First-principles data

Task: estimate the WC result for Cd2SiGeP3As (space group P1).
Answer: mean electron mass 0.09 m_e

Task: estimate the r²SCAN result for Mg5S3TeSe (space group Imm2) (remark: doubtful).
Answer: mean electron mass 0.33 m_e

Q: What does r²SCAN give for AuCs5O2Te (space group P4/mmm) (remark: doubtful)?
A: The mean electron mass is 1.03 m_e.

Q: What does r2SCAN+D3(BJ) give for a nanosheet of Sn3TiS8 (space group P2/m) (1-layer-thick film)?
A: The mean electron mass is 0.45 m_e.

Task: estimate the HSE06 result for Ge4Sn2STe5 (space group Cm) (remark: doubtful: the cells may differ in a second way, such as a distortion that only some of them made, so their differences needn't come from the stated change).
Answer: mean electron mass 0.16 m_e

Task: estimate the SCAN+rVV10 result for Bi3Rh4PS4 (space group R3).
Answer: mean electron mass 0.46 m_e

Q: What does OFR2 give for Pb4Sr4S4Te3Se (space group R3m)?
A: The mean electron mass is 0.25 m_e.

Q: What does MS1 give for SrO3 (space group Aea2)?
A: The mean electron mass is 1.41 m_e.

Q: What does r2SCAN+rVV10 give for AgScSrSe3 (space group Cmcm)?
A: The mean electron mass is 0.77 m_e.

Q: What does GLLB-SC give for SnHgTl2S4 (space group C2)?
A: The mean electron mass is 0.57 m_e.

Task: estimate the r²SCAN result for RhRb3H6 (space group Fm-3m).
Answer: mean electron mass 0.55 m_e

Task: estimate the GGA-PBEsol result for InAlGa2P2Sb2 (space group P1).
Answer: mean electron mass 0.07 m_e

Q: What does rev-vdW-DF2 give for ZrNI (space group P4/nmm) (remark: doubtful)?
A: The mean electron mass is 1.49 m_e.

Q: What does r²SCAN give for Be2MgTe3 (space group Cc)?
A: The mean electron mass is 0.36 m_e.

Task: estimate the r²SCAN result for TiZrMgO5 (space group C2/m) (remark: doubtful).
Answer: mean electron mass 3.49 m_e

Q: What does GGA-PBEsol give for TlFrCl3 (space group Fm-3m)?
A: The mean electron mass is 0.27 m_e.

Task: estimate the rev-vdW-DF2 result for Zn2HgS3 (space group Cmc21).
Answer: mean electron mass 0.11 m_e

Q: What does SG4 give for Ba2Sr2P2O (space group I4/mmm)?
A: The mean electron mass is 0.21 m_e.

Task: estimate the r2SCAN+rVV10 result for ZnVO3 (space group Cmcm) (remark: doubtful).
Answer: mean electron mass 1.82 m_e

Task: estimate the LDA result for Ga2SiTe (space group I-42d).
Answer: mean electron mass 0.15 m_e

Task: estimate the GGA-PBEsol result for Sn2NiF6 (space group P-3).
Answer: mean electron mass 2.48 m_e

Task: estimate the GGA-PBEsol result for SnAg2BaTe2SSe (space group P1).
Answer: mean electron mass 0.42 m_e

Task: estimate the GGA-PBEsol result for CaV2O5 (space group Cmcm) (remark: doubtful).
Answer: mean electron mass 2.69 m_e

Q: What does GGA-PBEsol give for Ca2SiGeO6 (space group Fm-3m)?
A: The mean electron mass is 0.30 m_e.

Task: estimate the rev-vdW-DF2 result for MoWS3Se (space group Pm) (remark: doubtful).
Answer: mean electron mass 0.61 m_e

Q: What does rev-vdW-DF2 give for a nanosheet of MoW3S8 (space group Pm) (1-layer-thick film)?
A: The mean electron mass is 0.41 m_e.

Task: estimate the rVV10 result for a nanosheet of MoWSe2Te2 (space group Cm) (1-layer-thick film).
Answer: mean electron mass 0.50 m_e

Q: What does mBEEF give for AlYN2 (space group Pna2_1)?
A: The mean electron mass is 0.86 m_e.

Q: What does r²SCAN give for Sr4Ba4SiGe3 (space group P-43m)?
A: The mean electron mass is 1.12 m_e.

Task: estimate the r²SCAN result for orthorhombic PbCsBr3 (space group Pnma).
Answer: mean electron mass 0.67 m_e

Q: What does optB88-vdW give for Pt2HfS6 (space group R-3)?
A: The mean electron mass is 1.06 m_e.

Q: What does r²SCAN give for Pb6Sn2Te3S5 (space group Cm)?
A: The mean electron mass is 0.32 m_e.